- tetragonal WCaBa2O6 (I4/m), calcium-on-tungsten antisite, at the defect's most favorable μ limit: r2SCAN with HSE06 band edges formation energy with Fermi level at valence band top (charge -1) 6.43 eV, formation energy with Fermi level at valence band top (charge -2) 8.28 eV, formation energy with Fermi level at valence band top (charge -4) 12.72 eV
- ilmenite-type TiZnO3, oxygen-site chlorine, at the defect's most favorable μ limit: r2SCAN with HSE06 band edges (remark: further charges may be stable) formation energy with Fermi level at valence band top (charge +1) -1.34 eV
- h-BN, boron-site rhenium, at the defect's most favorable μ limit: r2SCAN+rVV10 with HSE06 band edges formation energy with Fermi level at valence band top (charge +3) 4.03 eV, formation energy with Fermi level at valence band top (charge +2) 3.04 eV, formation energy with Fermi level at valence band top (charge +1) 4.24 eV, formation energy with Fermi level at valence band top (charge 0) 6.52 eV, formation energy with Fermi level at valence band top (charge -1) 10.48 eV, formation energy with Fermi level at valence band top (charge -2) 15.58 eV
- triclinic CaGe2O5, germanium-site aluminum, lattice site 1a (0 0 0), growth environment most favourable for its incorporation: r2SCAN with HSE06 band edges (remark: further charges may be stable) formation energy with Fermi level at valence band top (charge 0) 1.45 eV
- tetragonal ordered Ba0.5Sr0.5AgTeF (P4mm), tellurium-site iodine, lattice site 1a (0 0 0.81), growth environment most favourable for its incorporation: r2SCAN with HSE06 band edges (remark: further charges may be stable) formation energy with Fermi level at valence band top (charge +1) 0.04 eV
- monoclinic Sn2TeSe6 (C2/m), selenium-site nitrogen, most favourable growth environment for this defect, position 4i, (x, y, z) = (0.17, 0, 0.09): r2SCAN+rVV10 with HSE06 band edges formation energy with Fermi level at valence band top (charge 0) 3.60 eV
- monoclinic BiBO3 (P2_1/c), bismuth-site lead, at the defect's most favorable μ limit: r2SCAN with HSE06 band edges formation energy with Fermi level at valence band top (charge +1) 0.38 eV
- monoclinic MgBa2Si2O7, oxygen vacancy, Wyckoff site 8f, x = 0.2, y = 0.16, z = 0.77, optimal growth conditions for forming this defect: r2SCAN with HSE06 band edges (remark: further charges may be stable) formation energy with Fermi level at valence band top (charge +2) -5.35 eV, formation energy with Fermi level at valence band top (charge +1) -2.11 eV, formation energy with Fermi level at valence band top (charge 0) 1.01 eV
- tetragonal CdAg2O4 (I4_1/a), oxygen-site chlorine, reservoirs: phases into which the host would decompose: r2SCAN with HSE06 band edges (remark: further charges may be stable) formation energy with Fermi level at valence band top (charge +1) 0.37 eV
- tetragonal Hf3Ba4O10 (I4/mmm), hafnium-site aluminum, Wyckoff site 4e at 0, 0, 0.14, growth conditions giving the lowest defect formation energy: r2SCAN with HSE06 band edges formation energy with Fermi level at valence band top (charge 0) 1.49 eV, formation energy with Fermi level at valence band top (charge -1) 2.67 eV
- orthorhombic TlVO9S2 (P2_12_12_1), vanadium-site silicon, at the defect's most favorable μ limit: r2SCAN with HSE06 band edges formation energy with Fermi level at valence band top (charge 0) 2.79 eV, formation energy with Fermi level at valence band top (charge -1) 4.40 eV
- tetragonal Cd3SiO5 (P4/nmm), oxygen-site chlorine, 2c site at fractional coordinates (0.25, 0.25, 0.89), growth optimized for forming this defect: r2SCAN with HSE06 band edges (remark: further charges may be stable; Its formation energy is below zero at every Fermi level, so either the crystal takes up this defect in bulk, or a competing phase that would limit it isn't listed) formation energy with Fermi level at valence band top (charge 0) -0.12 eV
- low quartz (SiO2), silicon-site hafnium, at the defect's most favorable μ limit: r2SCAN with HSE06 band edges formation energy with Fermi level at valence band top (charge 0) 1.77 eV, formation energy with Fermi level at valence band top (charge -1) 9.54 eV, formation energy with Fermi level at valence band top (charge -2) 16.22 eV
- rock-salt SrO, oxygen-site nitrogen, at the defect's most favorable μ limit: r2SCAN with HSE06 band edges formation energy with Fermi level at valence band top (charge +1) -0.04 eV, formation energy with Fermi level at valence band top (charge 0) 1.16 eV
- orthorhombic Pt3ZnO6 (Cmmm), oxygen-site fluorine, Wyckoff 4j, x = 0, y = 0.15, z = 0.5, at equilibrium with the decomposition phases: r2SCAN with HSE06 band edges (remark: further charges may be stable) formation energy with Fermi level at valence band top (charge -1) 2.61 eV
- tetragonal ordered Hg0.5Zn0.5S (P-4m2), mercury self-interstitial, at the defect's most favorable μ limit: r2SCAN with HSE06 band edges (remark: further charges may be stable) formation energy with Fermi level at valence band top (charge +2) -0.29 eV, formation energy with Fermi level at valence band top (charge +1) 1.22 eV, formation energy with Fermi level at valence band top (charge 0) 2.75 eV
- monoclinic V2BaTeO8 (P2_1/c), vanadium-on-tellurium antisite, at the defect's most favorable μ limit: r2SCAN with HSE06 band edges formation energy with Fermi level at valence band top (charge +1) -0.83 eV, formation energy with Fermi level at valence band top (charge 0) 0.92 eV, formation energy with Fermi level at valence band top (charge -1) 3.39 eV
- triclinic Ga3ZnON3 (P1), zinc-site manganese, 1a position, fractional coordinates 0.49, 0.5, 0.5, equilibrated with the crystal's decomposition phases: r2SCAN with HSE06 band edges formation energy with Fermi level at valence band top (charge +1) -0.89 eV, formation energy with Fermi level at valence band top (charge 0) 0.51 eV
- K2Te (Fm-3m), interstitial Cu, in the growth that favours it most: r2SCAN+rVV10 with HSE06 band edges formation energy with Fermi level at valence band top (charge +3) 0.93 eV
- rhombohedral ordered Sn0.125Ge0.875Te (R3m), germanium-on-tin antisite, at the defect's most favorable μ limit: r2SCAN+rVV10 with HSE06 band edges formation energy with Fermi level at valence band top (charge 0) -0.06 eV
- anatase (TiO2), titanium-site tungsten, at the defect's most favorable μ limit: r2SCAN with HSE06 band edges (remark: further charges may be stable) formation energy with Fermi level at valence band top (charge +2) -6.42 eV
- orthorhombic LaScO3 (Pnma), Sc on La's site, in the growth that favours it most: r2SCAN with HSE06 band edges formation energy with Fermi level at valence band top (charge +1) 0.65 eV, formation energy with Fermi level at valence band top (charge 0) 1.32 eV
- Y6WO12 (R-3), Nb on W's site, in the growth that favours it most: r2SCAN with HSE06 band edges formation energy with Fermi level at valence band top (charge 0) 1.03 eV, formation energy with Fermi level at valence band top (charge -1) 2.01 eV
- α-SrCN2, strontium-site manganese, at the defect's most favorable μ limit: r2SCAN with HSE06 band edges (remark: further charges may be stable) formation energy with Fermi level at valence band top (charge +2) -0.06 eV, formation energy with Fermi level at valence band top (charge +1) 0.47 eV